DFT results

1. monoclinic Hf4TeSe3 (C2), (010) plane strained biaxially by +1.6%: PET-OMAD-S (machine-learned potential) E_strain 7.044 meV atom⁻¹, mean biaxial stress (tension positive) 3.479 GPa
2. orthorhombic BaPbHf2O6 (Pmm2), [001]–[010] shear strain: +6.75%: r²SCAN E_strain 15.72 meV atom⁻¹, stress in shear 5.199 GPa
3. cubic Ba3BiO (Pm-3m), (111) plane strained biaxially by +1%: PET-OMat-S (machine-learned potential) E_strain 1.315 meV atom⁻¹, mean biaxial stress (tension positive) 0.625 GPa
4. tetragonal HfAu5Zn4 (P4/mmm), (001) plane strained biaxially by +2%: r²SCAN (remark: doubtful) E_strain 3.168 meV atom⁻¹
5. hexagonal CrSn2 (P6222), (0001) plane strained biaxially by +0.75%: SevenNet-0 (machine-learned potential) E_strain 0.489 meV atom⁻¹, mean biaxial stress (tension positive) 0.459 GPa
6. In3Ga3P2As4 (P3m1), +1.6% biaxial strain in the (11-20) plane: PBEsol E_strain 4.524 meV atom⁻¹, mean biaxial stress (tension positive) 1.971 GPa
7. α-PbO2-type GeO2 (Pbcn), -3% biaxial strain in the (010) plane: PBEsol+D3(BJ) E_strain 25.34 meV atom⁻¹, mean biaxial stress (tension positive) -14.89 GPa
8. Ti4AuC2As (P-6m2), +4.5% uniaxial strain along [11-20], other dimensions held: PET-OMat-S (machine-learned potential) E_strain 18.59 meV atom⁻¹, uniaxial tensile stress (negative in compression) 9.458 GPa
9. tetragonal LaLuV2O8 (I-4m2), (100) plane strained biaxially by -2.4%: PBEsol E_strain 17.32 meV atom⁻¹, mean biaxial stress (tension positive) -8.473 GPa
10. trigonal Bi4As2Se3 (P-3m1), +1.5% [1-100] uniaxial strain, lateral dimensions fixed: r²SCAN+D3(BJ) E_strain 1.926 meV atom⁻¹, uniaxial tensile stress (negative in compression) 1.496 GPa
11. monoclinic Fe5CoNi (Cm), (100) plane strained biaxially by -4.5%: PET-OMat-S (machine-learned potential) E_strain 36.20 meV atom⁻¹, mean biaxial stress (tension positive) -9.863 GPa
12. Ta2Co (I4/mcm), +0.8% uniaxial strain along [001]: EAM (force field) E_strain 0.357 meV atom⁻¹, uniaxial tensile stress (negative in compression) 0.920 GPa